{"formula": "TaN(10-10) (P-6m2)/ZnRh2O4(100) (Fd-3m) stack", "xc": "r2SCAN+rVV10 with HSE06 band edges", "remark": "this method failed a lab check: a barrier's change between two metals on one substrate", "φ_Bn [eV]": 1.63, "φ_Bp [eV]": 1.30}
{"formula": "P63/mmc Nb4AlC3(0001) on Pnma Sb2Se3(100)", "xc": "r2SCAN+rVV10", "remark": "this method failed a lab check: work of separation", "work of separation per unit area [J/m^2]": 2.51}
{"formula": "Ni(111) on LaOCl(001) (matlockite structure)", "xc": "r2SCAN+rVV10", "remark": "this method failed a lab check: a work of adhesion's change between two substrates", "interface separation energy [J/m^2]": 0.63, "min(W_sep, 2γ_metal) [J/m^2]": 0.63, "contact angle (CA) [°]": 138}
{"formula": "TiB(101) (Pnma)/Mg2Si(111) (Fm-3m) stack", "xc": "r2SCAN+rVV10 with HSE06 band edges", "remark": "this method failed a lab check: a barrier's change between two metals on one substrate", "φ_Bn [eV]": -0.07, "φ_Bp [eV]": 0.61}
{"formula": "OsB2 on α-Ga2O3(0001)", "xc": "r2SCAN with HSE06 band edges", "remark": "this method failed its lab check", "φ_Bn [eV]": 0.45, "φ_Bp [eV]": 4.17}
{"formula": "Nb3W on amorphous Al2O3", "xc": "DFT (r2SCAN)", "remark": "a learned potential made the glass; this method failed a lab check: effective work function on HfO₂", "EWF [eV]": 3.864}
{"formula": "Nb3Sn on CdZnTe2(001)", "xc": "r2SCAN with HSE06 band edges", "remark": "this method failed its lab check", "φ_Bn [eV]": 0.66, "φ_Bp [eV]": 0.82}
{"formula": "Si3Ge(112) (P-4m2) [diamond structure (110)] on InGaP2(100) (P-4m2) [zincblende (110)], lattice match 2", "xc": "hybrid DFT (HSE06)", "remark": "not checked against measurements", "band offset VBM(Si3Ge) − VBM(InGaP2) [eV]": 0.36, "band offset CBM(Si3Ge) − CBM(InGaP2) [eV]": -0.60}
{"formula": "crystalline W3Cd gate on amorphous Al2O3", "xc": "r2SCAN with HSE06 band edges", "remark": "a learned potential made the glass; doubtful", "φ_Bp [eV]": 4.009}
{"formula": "SiO2(101) (P4_12_12) with a NiSi2(111) (Fm-3m) overlayer", "xc": "r2SCAN+rVV10", "minimum interfacial distance [Å]": 1.64, "interface dipole potential [eV]": -2.69}
{"formula": "In0.25Ga0.75As0.1875P0.8125/InxAl1−xP (x = 0.625) heterostructure on a (001) GaAs substrate", "xc": "HSE06 with spin–orbit coupling", "band offset CBM(In0.625Al0.375P) − CBM(In0.25Ga0.75As0.1875P0.8125) [eV]": 0.078, "band offset VBM(In0.25Ga0.75As0.1875P0.8125) − VBM(In0.625Al0.375P) [eV]": 0.282, "computed E_g(In0.25Ga0.75As0.1875P0.8125) [eV]": 1.826, "computed E_g(In0.625Al0.375P) [eV]": 2.185}
{"formula": "a-SiO2/largely crystalline HfO2 stack with a dipole layer of 50% In/50% La oxide, 10.9×10¹⁴ cations cm⁻²", "xc": "DFT (r2SCAN)", "remark": "a learned potential made the glass; this method failed its lab check", "ΔV_T [V]": -0.712, "thickness added by the inserted layer [Å]": 3.984, "relative energy per cation (crystalline oxide = 0) [eV]": -0.091}
{"formula": "ScPd on AlGaN2(000-1)", "xc": "DFT (r2SCAN)", "energy per unit interface area [J/m^2]": 0.40}
{"formula": "GaP(110) (F-43m) on AlP(110) (F-43m)", "xc": "r2SCAN+rVV10 with dielectric-dependent hybrid r2SCAN band edges", "remark": "this method missed its lab check", "band offset CBM(GaP) − CBM(AlP) [eV]": 0.47}
{"formula": "film of amorphous Si0.9Ba0.1O1.9 on 4H-SiC", "xc": "DFT (r2SCAN)", "remark": "a learned potential made the glass", "density ρ of the insulating film [g/cm^3]": 2.649, "high-frequency dielectric constant of the insulator": 2.272}
{"formula": "Fd-3m Ti2C(110) on R-3m RbLuSe2(10-14)", "xc": "r2SCAN+rVV10", "remark": "this method failed a lab check: work of separation", "work of separation per unit area [J/m^2]": 1.19}
{"formula": "R-3m BaNiF6(11-20) on R-3m CuInO2(01-12)", "xc": "r2SCAN+rVV10", "work of separation per unit area [J/m^2]": 1.29, "minimum interfacial distance [Å]": 2.00, "interface dipole potential [eV]": 2.31}
{"formula": "CuBSe2(101) (I-42d) on AlP(110) (F-43m)", "xc": "r2SCAN+rVV10 with HSE06 band edges", "band offset VBM(CuBSe2) − VBM(AlP) [eV]": 0.94, "band offset CBM(CuBSe2) − CBM(AlP) [eV]": 1.02}
{"formula": "Zr3Te(110) (I-4)/NaInSe2(10-14) (R-3m) stack", "xc": "r2SCAN+rVV10 with HSE06 band edges", "remark": "this method failed a lab check: a barrier's change between two metals on one substrate", "φ_Bn [eV]": -0.24, "φ_Bp [eV]": 2.02}
{"formula": "P-4m2 HgCdTe2(100) [zincblende (110)] on F-43m AgI(110), fit 2", "xc": "r2SCAN+rVV10", "remark": "not checked against measurements", "band offset VBM(HgCdTe2) − VBM(AgI) [eV]": 0.36, "band offset CBM(HgCdTe2) − CBM(AgI) [eV]": -1.14}
{"formula": "La2SiO5(010) (P2_1/c) with an AlO2H(100) (Pnma) overlayer", "xc": "r2SCAN+rVV10", "work of separation per unit area [J/m^2]": 0.82, "minimum interfacial distance [Å]": 1.74, "interface dipole potential [eV]": 0.91}
{"formula": "largely disordered Ir3Lu gate on amorphous ZrO2", "xc": "DFT (r2SCAN)", "remark": "a learned potential made the glass", "work function Φ of the detached electrode [eV]": 3.544, "rigid work of separation [J/m^2]": 4.163}
{"formula": "V2C(110) (Pbcn)/InGaP2(100) (P-4m2) [zincblende (110)] stack", "xc": "r2SCAN+rVV10 with HSE06 band edges", "remark": "this method failed a lab check: a barrier's change between two metals on one substrate", "φ_Bn [eV]": 1.00, "φ_Bp [eV]": 0.78}
{"formula": "Mo3Ta gate on amorphous SiO2", "xc": "r2SCAN with HSE06 band edges", "remark": "a learned potential made the glass; doubtful", "φ_Bp [eV]": 5.266}